crystal, case, functional, remark, ⁷¹Ga quadrupole coupling C_Q (eQV_zz/h) [MHz]
InGaZnO4 with an amorphous structure, "Ga atom (bonded to 5 O; 3.74 Å from the defect) at interstitial H (charge -1; as a hydroxyl; nearest metals Zn at 2.4 Å, Ga at 2.5 Å, Ga at 2.5 Å, In at 2.7 Å and Zn at 3.2 Å)", LAK on r2SCAN geometries, "such values missed their lab check; a learned potential made the glass; metals trap two of the electrons, and in HSE06 such forms are almost never as stable as charge +1; includes a lasting rearrangement of the glass; the sign means little, as η is near 1", -12.1